Calculated properties

At the r2SCAN meta-GGA level, TiNbN2 (P4/mmm, tetragonal) (under biaxial strain of +2.4% in the (110) plane, other dimensions fixed) (remark: doubtful) shows an average electron speed at the Fermi level of 7.158 10⁵ m/s.

At the DFT (PBE) level, a two-dimensional crystal of SnCdSe2 shows a hole effective mass (harmonic mean over directions) of 0.692 m0.

At the BLYP level, Ga6SbBi5 (Cm) (-4.5% uniaxial strain along [010]) (remark: doubtful) shows a strain energy of 10.83 meV atom⁻¹.

At the SCAN level, V2IrNiSi2 (R3m) shows a net magnetization of 0.17 μ_B/atom.

According to DFT (PBE), ordered Mg0.5Cd0.5Se0.25Te0.75 (Amm2, orthorhombic) (uniaxially strained by -1% along [001]) has a strain energy of 0.238 meV atom⁻¹ and a uniaxial stress (tension positive) of -0.228 GPa.

According to PET-MAD-S 1.6+D3(BJ) (machine-learned potential), ordered BaZr0.5Ti0.5O3 (Amm2, orthorhombic) (under biaxial strain of +2% in the (100) plane, other dimensions fixed) (remark: without LO-TO splitting) has a highest phonon wavenumber at q = 0 (without LO–TO splitting) of 699 cm-1.

According to DFT (PBE), hcp Ag (P63/mmc, hexagonal) has an elastic stiffness coefficient c13 of 62.11 GPa, an elastic stiffness coefficient c33 of 151.6 GPa, an elastic stiffness coefficient c44 of 25.00 GPa, a Voigt-Reuss-Hill Poisson ratio ν_VRH of 0.359, a longitudinal wave speed c_L in a polycrystal of 3.559 km s⁻¹ and a polycrystalline transverse sound velocity of 1.668 km s⁻¹. Measurements on Ag (Fm-3m) find a longitudinal speed of sound of 3.78 km/s and a transverse speed of sound of 1610 m/s, or 1.61 km/s (298 K). Measurements on Ag (fcc, Fm-3m) find a Poisson's ratio of 0.367.

According to r2SCAN meta-GGA, AgYOS (Pmm2, orthorhombic) (lattice fixed to that of KYOS) has a calculated lowest direct bandgap of 0.407 eV.

According to rSCAN, PtCu4 (R-3m, rhombohedral) (+0.5% equibiaxial strain in (0001)) has a mean density of states in a window of roughly ±0.2 eV centred on E_F of 0.325 states/eV per atom.

According to DFT (PBEsol), TaBi2VO10 (Amm2, orthorhombic) (lattice fixed to that of TaNb2VO10) (remark: doubtful: the gap is so narrow that the bands may be crossed or inverted) has a calculated electronic band gap of 0.14 eV.

According to HSE06@PBE, ordered Ge0.125Si0.875C (P3m1, trigonal) (uniaxially strained by -1.5% along [0001]) has a calculated lowest direct bandgap of 4.373 eV.

At the DFT (PBE) level, WPb2 (P6222, hexagonal) (under biaxial strain of +2% in the (0001) plane, other dimensions fixed) shows a mean density of states in a window of roughly ±0.2 eV centred on E_F of 0.636 states/eV per atom.

At the DFT (PBEsol) level, CrNiSe2 (P-3m1, trigonal) (external pressure of 7.5 GPa) shows a mean density of states in a window of roughly ±0.2 eV centred on E_F of 0.583 states/eV per atom, an average electron speed at the Fermi level of 3.381 10⁵ m/s, a near-E_F spin polarization of 54.18 % and a maximum spin magnetic moment on a single atom of 2.551 Bohr magnetons.

At the AM05 level, bcc Be (remark: doubtful: it includes the strain energy of another functional's geometry) shows an energy with respect to the hexagonal close-packed structure of 94.76 meV atom⁻¹.

At the rev-vdW-DF2 level, ordered W0.75Mo0.25SeTe (Pm, monoclinic) (uniaxially strained by +1.2% along [100]) shows a longest Se–neighbour distance in the first coordination sphere of 2.563 angstrom and a mean transverse strain ε_trans of -0.256 %.

At the DFT (PBEsol) level, ordered Ge1.5Si1.5N4 (P-6, hexagonal) (-1% equibiaxial strain in (0001)) shows a strain energy of 3.478 meV atom⁻¹ and an average in-plane stress (tensile positive) of -4.746 GPa.

At the DFT (PBE) level, PdPt3GeSi3 (Pm, monoclinic) shows an atomic volume of 15.6 Å^3/atom.

At the SevenNet-0 (machine-learned potential) level, ordered ScIn0.5Al0.5O3 (R3, rhombohedral) shows a lowest Γ-point phonon frequency excluding acoustic modes (imaginary reported as negative) of 158.5 cm-1.

According to DFT-LDA, TaWMoSi6 (Cm) (+3% shear strain between [100] and [010]) has a mean density of states in a window of roughly ±0.2 eV centred on E_F of 0.244 states/eV per atom, a strain energy of 8.094 meV atom⁻¹ and a shear stress component of 6.416 GPa.

According to DFT (PBE), BeCu3O4 (Cm, monoclinic) has a mean bond length between the Cu site and its 4 nearest neighbours of 1.970 angstrom.

At the DFT (PBEsol) level, Na6ZnGe2 (C2/m, monoclinic) shows a ΔH_f of -0.09 eV/atom.

According to SevenNet-0 (machine-learned potential), ZrW2MoN4 (P2/m) (-0.8% uniaxial strain along [100]) has an atomic volume of 10.6 Å^3/atom.

At the DFT (PBE) level, ordered Cd0.5Zn0.5S (P3m1, trigonal) (-2.4% equibiaxial strain in (10-10)) shows an atomic volume of 22.5 Å^3/atom.

According to revPBE, Rb2Mg8YLuSb8 (C2/m, monoclinic) (+1% equibiaxial strain in (001)) has an average electron effective mass of 0.27 m0.

At the PET-MAD-S 1.6 (machine-learned potential) level, BaTaO3 (Pm-3m, cubic) shows an atomic volume of 13.6 Å^3/atom.

At the DFT-LDA level, ordered VSe0.5S0.5 (C2/m, monoclinic) shows an atomic volume of 13.7 Å^3/atom.

At the SCAN level, ordered KBeAs0.5P0.5 (P-6m2, hexagonal) shows an atomic volume of 21.6 Å^3/atom.

At the GFN1-xTB (tight binding) level, wurtzite InAs (P63mc) shows an elastic stiffness coefficient c44 of 11.22 GPa, a Voigt-Reuss-Hill Poisson ratio ν_VRH of 0.373, a Vickers hardness (empirical model) of 2.213 GPa, a longitudinal wave speed c_L in a polycrystal of 3.599 km s⁻¹, a polycrystalline transverse sound velocity of 1.617 km s⁻¹ and a Debye temperature Θ_D from the average sound velocity of 178.6 K. Experimentally, InAs (F-43m) has a Poisson's ratio of 0.28 (polycrystal), a Knoop hardness of 380 kgf/mm², or 3.73 GPa (25 g load, orientation-dependent), a longitudinal speed of sound of 4.35 km/s and a transverse speed of sound of 2.35 km/s. Experimentally, InAs (zincblende, F-43m) has a Debye temperature of 251 K (0 K, from elastic constants).

According to CHGNet 0.3.0 (machine-learned potential), Sr2GaVO6 (Fm-3m, cubic) has a Voigt–Reuss–Hill shear modulus of 62.67 GPa, a Young's modulus E in the Hill approximation of 163.4 GPa, an elastic stiffness coefficient c11 of 198.4 GPa, an elastic stiffness coefficient c12 of 109.2 GPa, an elastic stiffness coefficient c44 of 78.69 GPa and a Voigt-Reuss-Hill Poisson ratio ν_VRH of 0.304.

According to r2SCAN meta-GGA, ordered Ta0.5Nb0.5N (P-6m2, hexagonal) (P-6m2 atomic arrangement with 25% mixed pairs) has a mean density of states in a window of roughly ±0.4 eV centred on E_F of 0.165 states/eV per atom.

According to DFT (PBEsol), AgTaO3 (R-3c, rhombohedral) (uniaxially strained by +1.5% along [1-100]) has a calculated lowest direct bandgap of 1.814 eV.

According to PET-MAD-S 1.6 (machine-learned potential), ordered W0.25Mo0.75N (P2/m, monoclinic) (uniaxially strained by +3% along [010]) has an atomic volume of 10.1 Å^3/atom.